Calculated properties

arsenopyrite-type RuSbS
functional: r2SCAN
electronic permittivity by r2SCAN: 18.11

Ca2Hf7O16 in R-3
functional: r2SCAN
electronic permittivity by r2SCAN: 4.23

stannite copper zinc germanium sulfide in I-42m
functional: r2SCAN
electronic permittivity by r2SCAN: 8.14
expt.: Cu2ZnGeS4 (phase not stated): electronic permittivity = 6.3 (Sellmeier extrapolation to infinite wavelength, spectroscopic ellipsometry)

Ba2OTe in P4/nmm
functional: r2SCAN
electronic permittivity by r2SCAN: 4.83